r²SCAN+SOC run on BaAgSn in Imm2, #44 (remark: doubtful: it includes the strain energy of another functional's geometry) finished: formation energy from the elements = -0.6 eV per atom
r²SCAN+SOC run on Pd5AuCu2 in I4/mmm, #139 finished: calculated band gap = 0.0 eV
optB88-vdW run on InGa2PAs2 in I-4m2, #119 finished: atomic volume = 25 Å³ per atom
r2SCAN meta-GGA run on TiV6Ga in Amm2, #38, on the lattice of TiNb6Ga finished: density of states within about 0.2 eV of the Fermi energy = 1.420 states/eV per atom